Crystal, Space group, System, Method, Remark, Result
Ir(acac)3* → Ir(CH3C(O)CC(CH3)O)(acac)2* + H* on CH3-modified Ir(111) (CH3 coverage 3.7 nm⁻²), -, "1.61 nm² cell, acac: acetylacetonate", optB88-vdW//rev-vdW-DF2, the same calculation in rev-vdW-DF2 missed its lab check on clean surfaces' barriers, "energy barrier for the surface reaction from the adsorbed initial state 0.50 eV; ETS(covered) − ETS(clean), both relative to the gas phase 0.61 eV"
a-InGaZnO (In:Ga:Zn = 1:4:1), -, "O atom (bonded to 2 Ga and 1 Zn; 2.72 Å from the defect) at an O vacancy holding two H (charge +2; as one H on metal and a hydroxyl; the missing O was bonded to 3 Ga; nearest metals Ga at 1.5 Å, Zn at 2.9 Å, Ga at 3.0 Å, Ga at 3.0 Å and Ga at 3.0 Å)", r2SCAN, such values missed their lab check; a learned potential made the glass; includes a lasting rearrangement of the glass, nuclear quadrupole coupling constant C_Q of ¹⁷O 4.71 MHz; ηQ 0.62
"tetragonal P42/nmc ZrO2 with Ga and V substituting 3.12% and 3.12% of the cations, respectively", -, "stress-free, one quasi-random Zr30GaVO64 cell", LDA, the same calculation in r2SCAN+rVV10 missed its lab check, total energy relative to the ferroelectric orthorhombic phase (Pca21) -22.0 meV per formula unit
hydrogen interstitial (H_i) in amorphous In-Ga oxide with In:Ga = 1:5, -, 180-atom sample no. 2, DD-PBE0 + transition-state theory with r2SCAN prefactors, "a learned potential made the glass; the activation energy is too high, to judge by measurements", "log10 of the defect diffusion coefficient in cm²/s at 200 °C, with the Fermi level at the CBM and trapping at charge -1 -22.6; log10 of the defect diffusion coefficient in cm²/s at 300 °C, with the Fermi level at the CBM and trapping at charge -1 -18.9; log10 of the defect diffusion coefficient in cm²/s at 400 °C, with the Fermi level at the CBM and trapping at charge -1 -16.3"
Pt–(cyclic CCHCHCHCH) fragment on the Pt(111) surface, -, -, rev-vdW-DF2, "this method missed its lab check; an adsorbate's ring lies on the surface, and has nearly left its metal", "formation energy relative to Pt(s), CH4(g) and H2(g) 5.68 eV"
the reaction SiF4* → SiF3* + F* on Ru/Si-terminated CsCl-type RuSi(110) precovered with 3.1 Cl per nm², -, 0.97 nm² cell, RPBE//rev-vdW-DF2, DFT didn't follow the whole path, reverse activation barrier from the separately adsorbed products 1.22 eV; ETS − E(gas-phase reactant) 1.32 eV
"free-standing HfO2 slab (parent phase: monoclinic P21/c, orientation: (001), cation layers: 6)", -, "2×1 cell, bare, doped with 1 Ta for Hf and 1 N for O per 53 Å² cell, dopants in the middle layers", r2SCAN+rVV10, not checked against measurements, "solution energy, taking up monoclinic TaON and giving off monoclinic HfO2 0.548 eV per Ta; magnitude of the doping-induced change in the vacuum-level step 0.23 eV"
h-BN, -, "Vac_B center, at the measured lattice, charge 0, spin 1/2, about C2v symmetry, nucleus: B with 3 N at 1.44 to 1.45 Å, 3.72 Å from the atom with the most spin, mean of 2 alike", DD-PBE0 on HSE06 geometries, may be spin-contaminated, isotropic ¹¹B hyperfine coupling constant 8.68 MHz; ¹¹B anisotropic hyperfine constant b (A∥ = a + 2b) 1.37 MHz; ¹¹B nuclear quadrupole coupling eQV_zz/h 3.72 MHz; net spin within the atom's Voronoi cell 0.007 electrons
monoclinic ZrO2, P21/c, "Sr on Zr's site next to a vacancy of O, in its lowest form at each charge", r2SCAN, the supercell may bias an open shell's anisotropy; not checked against measurements, "lowest principal value of the defect elastic dipole, q = -1, Fermi energy at the valence-band maximum (expansion positive) 4.9 eV; intermediate principal value of the force dipole tensor (elastic dipole, positive for dilation of the crystal) in the -1 charge state, EF at the valence band top 10.3 eV; largest elastic dipole eigenvalue at charge -1, Fermi energy at the valence-band maximum (positive if the lattice expands) 16.8 eV"
W substituting for Cu at the Σ5 (310)[001] symmetric tilt grain boundary in θ-CuAl2, -, 1.1 solute atoms per nm², r2SCAN, not checked against measurements; may include another fault beside the boundary, lowest segregation energy relative to the same kind of site in bulk CuAl2 (negative if bound) -0.30 eV
bare (0001)-oriented Ru, -, "band of the N-C stretch of CH3 bonded to N (mixed with the N-C stretch of CH2 bonded to N and Ru; one mode per cell) at the reacting site after the step NMe2* → MeN=CH2* + H* (earlier: NMe2 is adsorbed alone), 1.0 nm² cell", r2SCAN+rVV10, the product may have lower forms, average length of the stretching bonds 1.461 Å; bond-projected interatomic force constant in Cartesian coordinates 18.2 eV/Å²; portion of the band attributable to the stated motion 64 %
*CH3C(O)2CHC(O)O → *CH3C(O)2CC(O)O + *H over Rh(100), -, -, harmonic transition-state theory on RPBE//rev-vdW-DF2, -, "log10 of the forward rate coefficient in s⁻¹ at 200 °C 5.5; log10 of the forward rate coefficient in s⁻¹ at 300 °C 7.0; log10 of the forward rate coefficient in s⁻¹ at 400 °C 8.0; log10 of the site-normalized backward rate constant in s⁻¹ at unit coverages, 300 °C 6.0"
Co(acac)3 adsorbed on Si-terminated CoSi2(111) precovered with 4.0 Si per nm², -, "1.49 nm² cell, acac: acetylacetonate", rev-vdW-DF2, this method missed its lab check on clean surfaces, ΔE_ads (negative for stable adsorption) -1.24 eV; ΔΔE_ads vs. clean surface (positive = weaker binding) -0.31 eV
the reactant complex of the gas-phase insertion WBr5 + GeH2 → W(GeH2Br)Br4, -, doublet, ωB97M-V//ωB97X-D3(BJ), not checked against measurements; strong spin-orbit coupling is left out, enthalpy relative to the separated reactants at 298 K -124.4 kJ mol⁻¹
β-Si3N4(0001) with 6.0 NH2/nm² and 6.0 NH/nm², -, "band of the N-H stretch of weakly hydrogen-bonded NH bonded to Hf and Si (one mode per cell) at the reacting site before the step N-Hf(NH2)(NMe2)2* + NH3 → N-Hf(NH2)2(NMe2)* + HNMe2 (earlier: Hf(NMe2)4 binds at N-H and loses NMe2 as HNMe2, then NH3 replaces the grafted group's NMe2 with NH2, releasing HNMe2), 1.5 nm² cell", PBEsol, "not checked against measurements; rough, from few k-points", total in-plane IR intensity per cell (both components added) 84 km/mol
antipolar orthorhombic ZrO2 (space group Pbca) in which yttrium substitutes for 3.12% of the cations and hydrogen for 1.56% of the anions, -, "stress-free, one quasi-random Zr31YO63H cell", LDA, not checked against measurements, short lattice constant of the pseudocubic cell 4.993 Å; intermediate axis length of the pseudocubic unit cell 5.041 Å; longest edge of the pseudocubic cell 5.214 Å
a-InGaZnO (In:Ga:Zn = 1:3:6), -, "Zn atom (bonded to 4 O; 3.94 Å from the defect) at an O vacancy (charge 0; the missing O was bonded to 1 Ga and 2 Zn; nearest metals Zn at 1.3 Å, Ga at 1.6 Å, Ga at 2.8 Å, Zn at 2.9 Å and Zn at 3.4 Å)", LAK on r2SCAN geometries, such values missed their lab check; a learned potential made the glass, ⁶⁷Zn quadrupole coupling constant (C_Q) -23.8 MHz
reaction Ni(iPr-amd)2* → Ni(iPr-amd)* + iPr-amd* on Ni/Si-terminated NiSi(111) precovered with 1.3 N(CH3)2 per nm², -, "1.54 nm² cell, iPr-amd: N,N'-diisopropylacetamidinate", optB88-vdW//rev-vdW-DF2, "the same calculation in rev-vdW-DF2 missed its lab check on clean surfaces' barriers; the layer rearranges into a higher form than its reference, and a lower one may exist; the surface itself rearranges; DFT didn't follow the whole path", energy barrier for the surface reaction from the adsorbed initial state 0.58 eV
bare rutile TiO2(110), -, "ordered monolayer of the thiol C2H6S (R-SH → RS* + H*, R = ethyl, H* on a surface anion), 3.49 molecules per nm², 2 per cell", BEEF-vdW on rev-vdW-DF2 geometries, "not checked against measurements; sensitive to the slab's thickness; protons moved, so the layer isn't quite the equation's product", grafting energy per molecule from the vapour onto the ungrafted surface (favourable when negative) -0.61 eV
Te-In-In-Se-Se-In-In-Te (bottom to top) In2SeTe bilayer of GaSe-type layers in AbbA BccB stacking, -, "sites lettered from the bottom, anions in capitals", LDA, not checked against measurements, vacuum-aligned VBM (upper-side vacuum) -5.348 eV; conduction-band minimum (CBM) measured from the upper-surface vacuum level -4.486 eV
ordinary Si-Si bond with an additional nitrogen atom close to the interface between SiO2 and Si0.75Ge0.25(001) coherently strained to Si, -, 1.6 Å into the Si0.75Ge0.25 from interface 1, HISS, one site in one model; the defect moves or rebonds away from this site; its rebonding leaves an atom further out short of a bond; the same calculation in HSE06 missed its lab check, energy of the +1/-1 transition level relative to the valence-band edge of Si0.75Ge0.25 0.97 eV
[Pt(C6H5N3)(OH)4(H2O)] dissolved in water, -, "octahedral, singlet, ligand bound by 1 ring N, protonated at ring N; ligand, in any protonation state: benzotriazole", ωB97M-V/SMD//B3LYP-D4 with 12 explicit outer waters, -, intrinsic atomic orbital charge summed over the explicit outer waters -0.11 e
alpha-quartz SiO2, -, "(P_Si + S_O) complex, charge 0, spin 1/2, about C1 symmetry, nucleus: O with 2 Si at 1.61 Å, 4.81 Å from the atom with the most spin", HSE06, this charge is never the stable one, oxygen-17 hyperfine interaction tensor eigenvalue closest to zero -7.17 MHz; ¹⁷O A-tensor eigenvalue of intermediate magnitude -7.19 MHz; ¹⁷O principal hyperfine coupling constant (largest in magnitude) -12.1 MHz; core spin-polarisation contribution to A_iso(¹⁷O) 1.05 MHz
Ga on Si's site near the interface of Si3N4 on the polar faces of GaN, -, "5.0 Å into the amorphous Si3N4 from interface 2, the N face, (000-1), of GaN against Si3N4, at a site bonded to 4 N", r2SCAN, one site in one model; involves a charge at which the stack's own anions bond to each other; the same calculation in HSE06 missed its lab check, U_eff (q = 0) 0.47 eV
an N vacancy near the interface of Al2O3 on Al0.25Ga0.75N(0001), -, "3.5 Å into the Al0.25Ga0.75N from interface 2, the N face, (000-1), of Al0.25Ga0.75N against Al2O3, at a site bonded to 4 Ga", HSE06, one site in one model; not converged with the cell's size; this method missed its lab check, U_eff (q = +2) -0.33 eV
parallel bilayer GaSe with AbbA BccB stacking, -, "under a vertical pressure of 1 GPa, sites lettered from the bottom, anions in capitals", HSE06-D3(BJ) on r2SCAN+rVV10 geometries, not checked against measurements, "out-of-plane potential difference (top minus bottom, in vacuum) -23.2 mV"
amorphous In-Ga-Zn oxide (In:Ga:Zn = 2:3:1), -, "O atom (bonded to 1 In, 2 Ga and 1 Zn; to 2 Ga and 1 Zn without the defect; 3.25 Å from the defect) at an O vacancy (charge +2; the missing O was bonded to 2 In, 1 Ga and 1 Zn; nearest metals In at 2.3 Å, In at 2.6 Å, Zn at 2.7 Å, Ga at 2.7 Å and In at 3.4 Å)", r2SCAN, "not checked against measurements; a learned potential made the glass; without the cell's charged background, about 0.2 eV higher per unit of positive charge; with the core hole its sign may differ", "initial-state O 1s core-level binding energy shift relative to the O average in the defect-free film 0.43 eV; ΔEB(O 1s, initial state) with respect to the same site in the defect-free cell 0.64 eV"
"Re_2 supported on CH3-passivated Si(111), every top-layer Si atom capped by a single CH3", -, "lowest form found, unreacted with the surface", r2SCAN+rVV10, this method missed its lab check; rests on an intact structure that is metastable against reacting with the surface, energy gain per atom on clustering of isolated adatoms (positive if clustering is favorable) 1.65 eV; E_detach (one atom to an isolated adatom) 3.29 eV; excess energy per atom relative to the bulk metal 6.15 eV; mean adsorption energy per atom relative to free atoms (positive = exothermic) 1.81 eV
amorphous In-Ga-O with In:Ga = 1:1, -, "Ga atom (bonded to 4 O; 3.49 Å from the defect) at an O vacancy (charge +2; the missing O was bonded to 3 In and 1 Ga; nearest metals In at 2.0 Å, In at 2.1 Å, Ga at 2.3 Å, In at 2.5 Å and Ga at 3.3 Å)", LAK on r2SCAN geometries, such values missed their lab check; a learned potential made the glass, C_Q (e²qQ/h) of ⁷¹Ga -17.8 MHz
the aqueous cleavage of the Si-O bond of SiF2-O in the ring SiF2O(SiH2O) (a cluster model of strained SiO2) by HF with H3O⁺, -, "3 further explicit waters, etchant at 1 mol/L, its parts already together, associative path", PBE0-D3(BJ)/SMD//B3LYP-D4, "this method missed its lab check; in ωB97M-V/SMD it lies below a neighboring minimum, so is no barrier from that side", activation free energy ΔG‡ from the isolated reactants to TS1 at 25 °C (H transfer with formation of the Si-F bond) 40.3 kJ mol⁻¹; Gibbs free energy of TS2 (Si–O bond cleavage with H transfer) relative to the separated reactants at 25 °C -39.9 kJ mol⁻¹
amorphous In-Ga-Zn oxide (In:Ga:Zn = 1:2:1), -, "O atom (bonded to 1 In and 2 Zn; to 1 In, 1 Ga and 2 Zn without the defect; 2.49 Å from the defect) at an O vacancy with two H 2.2 and 4.7 Å away (charge +2; as one H on metal and a hydroxyl; the missing O was bonded to 2 In, 1 Ga and 1 Zn; the metals nearest to the vacant site are Zn at 2.0 Å, Ga at 2.1 Å, In at 2.5 Å, In at 2.9 Å and Ga at 3.2 Å)", HSE06 on r2SCAN geometries, such values missed their lab check; a learned potential made the glass, nuclear quadrupole coupling constant C_Q of ¹⁷O 5.15 MHz
bixbyite Sc2O3, -, "Ca_Sc center, on the 8a site with 6 O neighbours at a mean 2.12 Å", HSE06, -, "nearest-neighbor Ca-O distance (charge state +2) 2.26 Å; Ca off-site displacement, q = +2 0.07 Å; nearest-neighbor Ca-O distance (charge state +1) 2.25 Å; Ca off-site displacement, q = +1 0.05 Å; nearest-neighbor Ca-O distance (charge state -1) 2.28 Å; Ca off-site displacement, q = -1 0.00 Å"